Computed values

At the DFT (r2SCAN) level, LiPd (R3̄m, No. 166) (wavelength: 633, thickness: 10) shows a chroma C* of 3, a share of sunlight that a flat surface absorbs of 37 %, a transmittance of daylight through a film 10 nm thick of 47 %, a width of the hyperbolic range of photon energy of 1.34 eV and a contrast of the reflectance between polarisations at 633 nm of 43 points.
At the DFT (r2SCAN) level, TaRh2B2 (P31) (wavelength: 633, thickness: 10) shows a chroma C* of 2, a share of sunlight that a flat surface absorbs of 46 %, a transmittance of daylight through a film 10 nm thick of 13 %, a width of the hyperbolic range of photon energy of 0.00 eV and a contrast of the reflectance between polarisations at 633 nm of 3 points.
According to DFT (PBEsol), Cr3C2 (Cmcm) (wavelength: 633, thickness: 10) has a chroma C* of 5, a share of sunlight that a flat surface absorbs of 35 %, a share of daylight that a film 10 nm thick passes of 20 % and a width of the hyperbolic range of photon energy of 0.00 eV.
According to DFT (PBEsol), PtCuIn₃Sn (Pmm2, No. 25) (wavelength: 800, thickness: 10) has a chroma C* of 2, a share of sunlight that a flat surface absorbs of 27 %, a transmittance of daylight through a film 10 nm thick of 17 %, a width of the hyperbolic range of photon energy of 0.00 eV and a contrast of the reflectance between polarisations at 800 nm of 2 points.
At the DFT (PBEsol) level, IrAl₂Ge₃ (I4cm, No. 108) (wavelength: 300, thickness: 10) shows a chroma C* of 1, a share of sunlight that a flat surface absorbs of 35 %, a transmittance of daylight through a film 10 nm thick of 14 %, a width of the hyperbolic range of photon energy of 0.00 eV and a contrast of the reflectance between polarisations at 300 nm of 10 points.
According to DFT (PBE), Hf₂Nb₃ (I4/mmm, No. 139) (wavelength: 633, thickness: 10) has a chroma C* of 6, a share of sunlight that a flat surface absorbs of 32 %, a share of daylight that a film 10 nm thick passes of 34 % and a width of the hyperbolic range of photon energy of 0.00 eV.
At the r2SCAN+D4 level, ZrCl₃ (P6₃/mcm, No. 193) shows a chroma C* of 44, a lightness L* of 60, a redness a* of 2, a yellowness b* of 44, a reflectance at 633 nm of 36 % and a share of sunlight that a flat surface absorbs of 69 %.
According to DFT (r2SCAN), ZrNb₂Os (P4₂/mmc, No. 131) (wavelength: 633, thickness: 10) has a chroma C* of 2, a share of sunlight that a flat surface absorbs of 33 %, a transmittance of daylight through a film 10 nm thick of 11 %, a width of the hyperbolic range of photon energy of 0.00 eV, a contrast of the reflectance between polarisations at 633 nm of 7 points and a mean absorption of a small sphere in water from 400 to 700 nm of 9.1 μm² per μm³.
According to DFT (PBEsol), HfTiCCl₂ (P2₁/m, No. 11) (wavelength: 633, thickness: 10) has a chroma C* of 5, a share of sunlight that a flat surface absorbs of 57 %, a transmittance of daylight through a film 10 nm thick of 63 %, a width of the hyperbolic range of photon energy of 0.91 eV and a contrast of the reflectance between polarisations at 633 nm of 6 points.
According to DFT (PBEsol), Y2NiTe6 (Amm2) (wavelength: 633, thickness: 10) has a chroma C* of 6, a share of sunlight that a flat surface absorbs of 41 %, a share of daylight that a film 10 nm thick passes of 39 % and a width of the hyperbolic range of photon energy of 1.23 eV.
At the DFT (r2SCAN) level, Y2In (P63/mmc) (wavelength: 633, thickness: 10) shows a chroma C* of 5, a share of sunlight that a flat surface absorbs of 50 %, a transmittance of daylight through a film 10 nm thick of 33 %, a width of the hyperbolic range of photon energy of 0.00 eV and a contrast of the reflectance between polarisations at 633 nm of 5 points.
At the DFT (PBE) level, SrYSn₆ (P4/mmm, No. 123) (wavelength: 633, thickness: 10) shows a chroma C* of 4, a share of sunlight that a flat surface absorbs of 22 %, a share of daylight that a film 10 nm thick passes of 21 % and a width of the hyperbolic range of photon energy of 0.00 eV.
According to DFT (PBEsol), GeP (Fm3̄m, No. 225) (wavelength: 800, thickness: 10) has a chroma C* of 4, a share of sunlight that a flat surface absorbs of 20 %, a transmittance of daylight through a film 10 nm thick of 11 %, a width of the hyperbolic range of photon energy of 0.00 eV and a contrast of the reflectance between polarisations at 800 nm of 0 points.
At the DFT (PBEsol) level, BaCaPd (I4mm, No. 107) (wavelength: 532, thickness: 10) shows a chroma C* of 11, a share of sunlight that a flat surface absorbs of 40 %, a transmittance of daylight through a film 10 nm thick of 46 %, a width of the hyperbolic range of photon energy of 0.00 eV and a contrast of the reflectance between polarisations at 532 nm of 21 points.
According to DFT (r2SCAN), Ba5Nb8O18 (P4/mmm) has a chroma C* of 16, a lightness L* of 54, a redness a* of 7, a yellowness b* of 14, a least plasma energy over polarisations of 1.28 eV and a share of sunlight that a flat surface absorbs of 57 %.
According to DFT (r2SCAN), Cd₃Se (P4/mmm, No. 123) (wavelength: 633, thickness: 10) has a chroma C* of 13, a share of sunlight that a flat surface absorbs of 38 %, a share of daylight that a film 10 nm thick passes of 45 % and a width of the hyperbolic range of photon energy of 0.71 eV.